{"formula": "two-layer HfSSe on HfS₂ heterostructure in the AbC BaC stacking, with S-Hf-Se sequence from the bottom in the top layer", "case": "sites lettered from the bottom, anions in capitals, strained to a common lattice", "xc": "rev-vdW-DF2", "remark": "not checked against measurements; sensitive to the choice of valence shells", "energy measured from that of the AbC AcB stacking sequence [meV per unit cell]": -1.35, "perpendicular distance between facing atomic planes of neighbouring layers [Å]": 3.017}
{"formula": "SnSSe/SnS₂ heterobilayer (SnSSe on top, Se-Sn-S from the bottom) with the top layer slid 5/6 of the long cell diagonal from AbC CbA stacking", "case": "sites lettered from the bottom, anions in capitals, strained to a common lattice, AbC AcB is at 1/3", "xc": "r2SCAN+rVV10", "remark": "not checked against measurements", "energy measured from that of the AbC AcB stacking sequence [meV per unit cell]": 48.49, "perpendicular distance between facing atomic planes of neighbouring layers [Å]": 3.547, "change in electrostatic potential from the bottom vacuum to the top vacuum [mV]": -298.6}
{"formula": "a bilayer of BiTeI (I-Bi-Te from the bottom) on BiTeI (Te-Bi-I from the bottom) midway between AbC AcB and AbC BaC stacking", "case": "sites lettered from the bottom, anions in capitals", "xc": "r2SCAN+rVV10", "remark": "not checked against measurements", "energy measured from that of the AbC AcB stacking sequence [meV per unit cell]": 16.54, "perpendicular distance between facing atomic planes of neighbouring layers [Å]": 3.495}
{"formula": "an antiparallel bilayer of CdCl2 in AbC CbA stacking", "case": "sites lettered from the bottom, anions in capitals", "xc": "r2SCAN+rVV10", "remark": "not checked against measurements", "energy measured from that of the AbC AcB stacking sequence [meV per unit cell]": 59.64, "perpendicular distance between facing atomic planes of neighbouring layers [Å]": 3.644}
{"formula": "a bilayer of SnSSe (Se-Sn-S from the bottom) on SnSSe (S-Sn-Se from the bottom) in AbC CbA stacking", "case": "sites lettered from the bottom, anions in capitals", "xc": "rev-vdW-DF2", "remark": "not checked against measurements; sensitive to the choice of valence shells", "energy measured from that of the AbC AcB stacking sequence [meV per unit cell]": 92.24, "perpendicular distance between facing atomic planes of neighbouring layers [Å]": 3.811}
{"formula": "antiparallel bilayer MgBr₂ halfway between the AbC AcB and AbC BaC stackings", "case": "sites lettered from the bottom, anions in capitals", "xc": "DFT (LDA)", "remark": "not checked against measurements", "energy measured from that of the AbC AcB stacking sequence [meV per unit cell]": 10.23, "perpendicular distance between facing atomic planes of neighbouring layers [Å]": 3.259}
{"formula": "antiparallel bilayer of CdCl2 on SnSe2 with its upper layer shifted 7/12 of the cell's long diagonal from AbC CbA stacking", "case": "sites lettered from the bottom, anions in capitals, strained to a common lattice, AbC AcB is at 1/3", "xc": "r2SCAN+rVV10", "remark": "not checked against measurements", "energy measured from that of the AbC AcB stacking sequence [meV per unit cell]": 9.06, "perpendicular distance between facing atomic planes of neighbouring layers [Å]": 3.198, "change in electrostatic potential from the bottom vacuum to the top vacuum [mV]": 64.9}
{"formula": "AbC CbA-stacked SnSSe/PtSe₂ heterobilayer with SnSSe on top, ordered S-Sn-Se from the bottom", "case": "sites lettered from the bottom, anions in capitals, strained to a common lattice", "xc": "HSE06-D3(BJ) on r2SCAN+rVV10 geometries", "remark": "not checked against measurements; sensitive to the layer spacing, which this method didn't relax", "energy measured from that of the AbC AcB stacking sequence [meV per unit cell]": 134.38}
{"formula": "bilayer 1T-MgI₂ with antiparallel AbC–CbA stacking order", "case": "sites lettered from the bottom, anions in capitals", "xc": "optB86b-vdW", "remark": "not checked against measurements; sensitive to the choice of valence shells", "energy measured from that of the AbC AcB stacking sequence [meV per unit cell]": 71.10, "perpendicular distance between facing atomic planes of neighbouring layers [Å]": 4.159}
{"formula": "a bilayer of ZrSSe (S-Zr-Se from the bottom) on ZrS2 with its upper layer shifted 5/12 of the cell's long diagonal from AbC CbA stacking", "case": "sites lettered from the bottom, anions in capitals, strained to a common lattice, AbC AcB is at 1/3", "xc": "r2SCAN+rVV10", "remark": "not checked against measurements", "energy measured from that of the AbC AcB stacking sequence [meV per unit cell]": 6.67, "perpendicular distance between facing atomic planes of neighbouring layers [Å]": 3.112, "change in electrostatic potential from the bottom vacuum to the top vacuum [mV]": -34.4}
{"formula": "a bilayer of PtSSe (S-Pt-Se from the bottom) on PtS2 in AbC BaC stacking", "case": "sites lettered from the bottom, anions in capitals, strained to a common lattice", "xc": "optB86b-vdW", "remark": "not checked against measurements; sensitive to the choice of valence shells", "energy measured from that of the AbC AcB stacking sequence [meV per unit cell]": 2.28, "perpendicular distance between facing atomic planes of neighbouring layers [Å]": 2.761}
{"formula": "a bilayer of ZrSSe (S-Zr-Se from the bottom) on SnSe2 midway between AbC AcB and AbC BaC stacking", "case": "sites lettered from the bottom, anions in capitals, strained to a common lattice", "xc": "r2SCAN+rVV10", "remark": "not checked against measurements", "energy measured from that of the AbC AcB stacking sequence [meV per unit cell]": 7.86, "perpendicular distance between facing atomic planes of neighbouring layers [Å]": 3.217, "change in electrostatic potential from the bottom vacuum to the top vacuum [mV]": -120.4}